Simulation summary

rev-vdW-DF2 run on IrTeI in P3m1 finished: D_calc = 9.00 g/cm3, E_compound − E_competing phases = 67 meV atom⁻¹
the free ion's multiplets run on UIrPtAlSi in P4/nmm finished: effective paramagnetic moment μ_eff of the isolated f-electron ion at 300 K = 3.7 μ_B
r²SCAN run on Cs2RbNpO5 in Cmcm finished: D_calc = 5.73 g/cm3, E_compound − E_competing phases = 35 meV atom⁻¹, cohesive energy (E_coh) = 4.64 eV/atom
r²SCAN run on LiFe2N2 in Cc finished: mean atomic volume = 10.7 Å³ per atom
r2SCAN+rVV10 run on NbVF6 in P21/c finished: net spin moment = 0.50 μB/atom
r²SCAN run on CsCrS2 in P-1 finished: D_calc = 3.35 g/cm3, cohesive energy (E_coh) = 3.67 eV/atom
r2SCAN+rVV10 run on K3BiBr6 in R3 finished: E_f = -1.52 eV/atom
r2SCAN+D4 run on Pt5C2O2Cl10 in P1 finished: D_calc = 5.31 g/cm3, E_compound − E_competing phases = 103 meV atom⁻¹
r²SCAN run on RbBrCl2 in I4/mcm finished: net spin moment = 0.00 μB/atom
r²SCAN run on Mo3Co2Be18 in Fd-3m finished: D_calc = 4.37 g/cm3, cohesive energy (E_coh) = 4.18 eV/atom, DOS at the Fermi level = 0.534 per eV per atom
r2SCAN+rVV10 run on BiGeTaO6 in P-1 finished: net spin moment = 0.00 μB/atom
HSE06 run on BaAlSiH in P3m1 finished: mean atomic volume = 21.0 Å³ per atom
r²SCAN run on SmMn6Sn6 in P6/mmm finished: mean atomic volume = 19.9 Å³ per atom
PBE run on SmCu2O4 in I41/a, no spin finished: D_calc = 6.95 g/cm3, DOS at the Fermi level = 0.80 per eV per atom
r²SCAN run on RbAuTeO6 in Imma finished: mean atomic volume = 14.5 Å³ per atom
PBE run on Cr2WO6 in P-31c finished: E_f = -1.99 eV/atom